1. RuNi2Cu2 (R-3m), (11-20) surface, 6.4 Å film: WC (remark: doubtful: it includes the strain energy of another functional's geometry) surface energy 2.7 J/m2
2. (110) V$_2$RhPt$_3$ surface (Pmm2), 4.4 Å film: HSE06 (remark: doubtful: it includes the strain energy of another functional's geometry) surface energy 2.0 J/m2